Calculations on an intact Si-O bond near the interface of amorphous SiO2 on (-201) β-Ga2O3 (1.7 Å into the amorphous SiO2 from interface 1, total charge 0, reaction: Si-O + a free H atom → Si• + H-O) with HSE06 (remark: one path at one site in one model; the bonds that change differ from those named; an end point may not be fully relaxed; a higher saddle may be missing; more than one step, with one saddle converged; the path dips below its start; the reactants have a lower arrangement; not checked against measurements) yield a forward activation energy of 0.79 eV.
Calculations on an O vacancy near the SiO2/Si(001) interface (model 3) (5.7 Å into the amorphous SiO2 from interface 1, total charge +1, reaction: Si-H-Si → Si-Si + H on a nearby anion) with HISS (remark: one path at one site in one model; not checked against measurements) yield a forward activation energy of 2.76 eV, an Ea,rev of 1.88 eV and a reaction energy ΔEr (EFS − EIS) of 0.88 eV.
Calculations on a regular Si-O bond near the interface of HfO2/nitrided SiO2 on Si(001) (1.4 Å into the amorphous SiO2 from interface 2, the first interface of SiO2 with HfO2, total charge 0, reaction: Si-O + H2O → Si-OH + H-O) with HISS (remark: one path at one site in one model; the reactants have a lower arrangement; not checked against measurements) yield a forward activation energy of 1.05 eV and a reaction energy ΔEr (EFS − EIS) of 0.67 eV.
With RPBE, we obtain for a dangling bond on Si back-bonded to one Ge, one O and one Si near the interface between SiO2 and Si0.5Ge0.5(001) strained to the Si lattice (0.7 Å into the Si0.5Ge0.5 from interface 2, total charge 0, reaction: Si-H + HF → Si-F + H2) (remark: one path at one site in one model; not checked against measurements) a forward activation energy of 1.17 eV.